{"formula": "In2TeSe", "sg": "Cm", "case": "+3% uniaxial strain along [010]", "xc": "MACE-MPA-0+D3(BJ) (machine-learned potential)", "remark": "doubtful: it relaxed to a cell whose proportions differ from the given one's by over 8%; without LO-TO splitting", "highest zone-center phonon [cm⁻¹]": 187}
{"formula": "Sr2HfSe4", "sg": "Pbam", "xc": "DFT-PBEsol", "remark": "without LO-TO splitting", "highest zone-center phonon [cm⁻¹]": 210}
{"formula": "MgAg2SnTe4", "sg": "P-42m", "xc": "SevenNet-l3i5 (machine-learned potential)", "remark": "without LO-TO splitting", "highest zone-center phonon [cm⁻¹]": 225}
{"formula": "ordered Zn0.75Hg0.25S", "sg": "Cmmm", "xc": "DFT-PBEsol", "remark": "without LO-TO splitting", "highest zone-center phonon [cm⁻¹]": 307}